Computed values

At the DD-PBE0 on HSE06 geometries level, a native silicon interstitial (Siᵢ) in diamond cubic Si (Fd-3m) (charge +1, spin 1/2, about C3v symmetry, nucleus: Si with 4 Si at 2.35 to 2.37 Å, 4.49 Å from the atom with the most spin, mean of 3 alike) (remark: this charge is never the stable one; the isotropic part lacks core polarization) shows a ²⁹Si isotropic hyperfine coupling constant of -59.1 MHz and an axial spin-dipolar term b of the ²⁹Si A-tensor (A∥ = a_iso + 2b) of -2.14 MHz.